Calculated properties

crystal	space group	case	method	remark	result	experiment
monoclinic AgAlSeS	Cc, monoclinic	(110) slab	r2SCAN	-	specific surface energy 0.4 J/m2	-
Ta12CTe48	P4	no spin	r2SCAN+rVV10	-	mean atomic volume 30 Å³/atom	-
tetragonal MgRu2O6	P42/mnm, tetragonal	neutral O vacancy (V_O)	r2SCAN	-	net moment change per monovacancy (ΔM_vac) 2 μ_B	-
monoclinic Zn2Sn2Sb3P	C2, monoclinic	Co interstitial (Co_i)	r2SCAN+rVV10	-	single-atom cobalt binding energy in the host -1.95 eV; relaxation volume Ω_rel of an interstitial cobalt atom 6.9 Å³; net cell magnetic moment change ΔM for one added Co atom 1 μ_B	-
Ti4CN2	Cmcm	(012) surface	r2SCAN+rVV10	-	specific surface energy 2.5 J/m2	-
orthorhombic Mn5Al6	Immm, orthorhombic	-	r2SCAN	-	incompressibility 101 GPa	-
monoclinic Cu2TiTe3	C2/m, monoclinic	-	r2SCAN	-	⟨γ⟩_Wulff 0.24 J/m2; percentage of total facet area from the dominant form in the equilibrium morphology 56 %; equilibrium crystal shape (ECS) flatness 2.664; elongation ratio of the Wulff shape 1.18; ECS sphericity 0.71; E_f of a 5 nm nanoparticle -0.432 eV per atom	-
trigonal K2Mg2Si2O7	P-31m, trigonal	-	GW (G₀W₀@r2SCAN)	-	calculated Eg 8.7 eV	-
t-zirconia	-	-	r2SCAN	-	magnetic moment 0.0 μB/atom	-
rhombohedral MgSb2Te4	R-3m, rhombohedral	-	r2SCAN	-	modulus of rigidity 15 GPa; E 36 GPa	-
orthorhombic ordered Mg0.25Zn0.75Se	Pmn21, orthorhombic	-	r2SCAN+rVV10	-	modulus of rigidity 25 GPa; E 65 GPa	-
cubic lithium tetracyanoborate (LiBC4N4)	P-43m, cubic	(221) slab	r2SCAN	-	specific surface energy 0.3 J/m2	-
orthorhombic silver thiophosphate (Ag3PS4)	Pmn21, orthorhombic	-	DD-r2SCANH with spin-orbit coupling	-	offset of the lowest direct gap above the band gap computed with DD-r²SCANH 0.02 eV	-
trigonal ThRh3Zn2	P-3m1, trigonal	-	r2SCAN	-	heat of formation -0.7 eV per atom	-
defect chalcopyrite cadmium gallium telluride	-	neutral Ga vacancy (V_Ga)	r2SCAN+rVV10	-	net moment change per monovacancy (ΔM_vac) 1 μ_B	-
trigonal Mn4Fe2Ga3	P-3m1, trigonal	-	r2SCAN	-	incompressibility 96 GPa	-
tetragonal Ag2CdO4	I41/amd, tetragonal	-	HSE06	-	min[E_CB2(k) − E_CB1(k)] for k near the CBM (HSE06, up to 5 eV) 0.00 eV	-
orthorhombic Hf3Ni4Ge4	Immm, orthorhombic	-	LDA	-	magnetic moment 0.0 μB/atom	-
orthorhombic BaMg5Cu2	Immm, orthorhombic	(103) slab	r2SCAN	on (103), next to Ba and Cu	DFT-r2SCAN reaction barrier for H2 dissociation from the adsorbed molecular precursor 0.24 eV; r2SCAN E_act for surface dissociation of H2 (gas-phase initial state) 0.175 eV; r2SCAN transition-state energy for H2 dissociation 0.18 eV	-
HoTa3O9	P21/m	-	G₀W₀@r2SCAN	4f levels left out	calculated direct–fundamental quasiparticle gap difference (G₀W₀, electron–hole interaction neglected) 0.12 eV	-
orthorhombic ScInS3	Cmc21, orthorhombic	-	r2SCAN+rVV10	-	heat of formation -1.4 eV per atom	-
CsC2N3	Pbcm	-	HSE06	-	calculated Eg 5.5 eV	-
tetragonal Ag8Se	I4/mmm, tetragonal	(301) slab	r2SCAN	-	specific surface energy 0.7 J/m2	-
rhombohedral cesium manganese chloride (CsMnCl3)	R-3m, rhombohedral	-	r2SCAN+U+rVV10	-	heat of formation -2.0 eV per atom	formation enthalpy -228.8 kcal/mol (CsMnCl3-I, rhombohedral, 298 K, solution calorimetry)